First-principles data

* α-cristobalite SiO2(101) with 4.9 single silanols per nm², reaction Ge-O-H* + Zr(NMe2)4 → Ge-O-Zr(NMe2)3* + HNMe2 (next cycle's ligand exchange; following O-H* + GeCl4 → O-GeCl3* + HCl and then O-GeCl3* + H2O → O-GeCl2(OH)* + HCl and then O-GeCl2(OH)* + H2O → O-GeCl(OH)2* + HCl and then O-GeCl(OH)2* + H2O → O-Ge(OH)3* + HCl; the grafted Ge is bonded to one O of the surface), 1.63 nm² cell: HSE06-D3(BJ)//r²SCAN+rVV10 with a ωB97M-V cluster correction (remark: not checked against measurements) adsorption energy before reaction (negative if bound) -1.55 eV, reaction energy (from the separated reactants to the separated products) -1.46 eV, reaction energy (from the separated reactants to the adsorbed products, before desorption) -2.14 eV, desorption energy of the gaseous product 0.68 eV